DFT results

Crystal  Case  Functional  Remark  Result
amorphous SiO2 with 4.1 OH per nm²  band of the Si-O stretch of O bonded to Hf and Si (one mode per cell) at the reacting site before the step O-H* + (O)2Hf(NEtMe)2* → (O)3Hf(NEtMe)* + HNEtMe (earlier: Hf(NEtMe)4 binds at O-H and loses NEtMe as HNEtMe, then the grafted group loses NEtMe as HNEtMe to another O-H), 1.5 nm² cell  PBEsol  not checked against measurements; one small patch, and a learned potential made the glass; rough, from few k-points  in-plane infrared intensity I$_x$ + I$_y$ per cell 1100 km/mol
otherwise H-saturated Si(110) surface  band of the twist of SiH2 bonded to Ge and Si (mixed with the rock of SiH3 bonded to Si; one mode per cell) at the reacting site after the step Si2H6(g) → Si2H5* + H* (at two bonded surface atoms (bare Si and bare Ge)), 1.3 nm² cell  rev-vdW-DF2  not checked against measurements; the product may have lower forms  infrared intensity per cell for polarization perpendicular to the surface 0.8 km/mol